First-principles data

crystal	symmetry	system	functional	remark	result
6H-BaFeO₃	-	rhodium atom occupying an iron lattice site (site 1 of 2), substituted fraction x = 1/6	r2SCAN+rVV10	doubtful: it includes the strain energy of another functional's geometry	substitution energy E_sub 2.36 eV
IrRh₂CoAl₄	#166	(112̄0) surface, film 10.4 angstroms in thickness	DFT-LDA	-	DOS within ~0.2 eV of EF 0.519 states/eV per atom
Ta₂Nb₂Se₃S₃	#6	-	GGA-PBEsol	-	V/N 18.4 Å^3/atom
MgZn₅SSe₅	#6	phosphorus atom occupying a selenium lattice site (site 5 of 5), substituted fraction x = 1/10	r2SCAN meta-GGA	doubtful: the moment doesn't fit the electron count, so bands are partly filled on this k-mesh	theoretical widest band gap in the vicinity of the Fermi level 1.874 eV; theoretical highest occupied to lowest unoccupied eigenvalue gap 0.000 eV